r²SCAN+SOC run on Ir3CuZn4 (I4/mmm), (100) surface, 6.3 Å film (remark: doubtful: it includes the strain energy of another functional's geometry) finished: γ_surf = 1.81 J m-2
hybrid DFT (HSE06) run on MnRhTe, (110) slab, thickness ≈ 11 Å, indices referred to the ordered cell, Cd substituted for the outermost Mn finished: average DOS within approximately ±0.2 eV of the Fermi level = 0.392 states/eV per atom, spin polarization near E_F = 18.31 %, maximum site-projected spin moment = 4.246 Bohr magnetons
HSEsol run on TiZnGa (P-6m2), (11-20) surface, 8.4 Å thick film (remark: doubtful: it includes the strain energy of another functional's geometry) finished: γ_surf = 1.68 J m-2
BEEF-vdW run on Sr8Sn6SiGe (Fmm2) (remark: doubtful: it includes the strain energy of another functional's geometry) finished: E_mix (ref. Sr4Sn3Si and Sr4Sn3Ge, both Pmm2) = -0.080 meV per atom
rev-vdW-DF2 run on Pd12Au3Bi (P4/mmm), point defect V_Au^{×} (site 2 of 2), 32 atoms per supercell, pure elements as reference (remark: doubtful: it includes the strain energy of another functional's geometry) finished: ΔE_f = 1.52 eV
DFT (r2SCAN) run on SrGeF (C2/m) finished: average volume per atom = 20.9 Å³ per atom
hybrid DFT (HSE06) run on PtGeS (Pca21), (010) surface, 11.8 Å thick film finished: IP = 5.72 eV
SevenNet-0 (machine-learned potential) run on PdFeTe2 (P-3m1), point defect Cu_Pd, substituted fraction x = 1/9 finished: substitution energy = 0.60 eV
AM05 run on Pb4Sn2Se3Te3 (P1), point defect Te_Se^{×} (site 2 of 3), 24 atoms per supercell, pure elements as reference (remark: doubtful: it includes the strain energy of another functional's geometry) finished: ΔE_f = 0.36 eV
N12 run on güggenite (MgCu2O3), point defect Ir_Mg, substituted fraction x = 1/8 (remark: doubtful) finished: average DOS within approximately ±0.4 eV of the Fermi level = 0.431 states/eV per atom, M_tot per cell = 0.001 Bohr magnetons
hybrid DFT (HSE06) run on InGaSTe, nanosheet (remark: doubtful) finished: IP = 5.60 eV
DFT-PBEsol run on Ti3Se5 (P-1), point defect P_Se (site 3 of 5), substituted fraction x = 1/20 finished: average DOS within approximately ±0.4 eV of the Fermi level = 0.553 states/eV per atom